Computed values

r2SCAN+U predicts that Sr10FeRu4O20 [I4/m, tetragonal] has a rms displacement along one axis at 0 K (Sr) of 0.040 Å, a rms displacement along one axis at 0 K (Fe) of 0.037 Å, a rms displacement along one axis at 0 K (Ru) of 0.029 Å and a rms displacement along one axis at 0 K (O) of 0.062 Å.